DFT results

Ti3Cu4 (I4/mmm), Pb substituting for Ti (10-fold site), 1 in 15 by DFT (r2SCAN) -> lattice constant a 3.119 Å, lattice constant c 20.04 Å, mean distance from the doped site to its 10 nearest neighbours 2.773 Å, change in volume per atom 1.611 %
GaAlSe3, sheet by HSE03 -> electron affinity 4.28 eV
tetragonal NiIn2Te4 (#82), neutral vacancy on the indium sublattice (site 2 of 2), 35-atom cell, chemical potentials of the pure elements by DFT-PBEsol -> formation energy 1.52 eV
hexagonal VW2CN2 (#187) by hybrid DFT (HSE06) -> density of states within about 0.2 eV of the Fermi level 0.284 states/eV per atom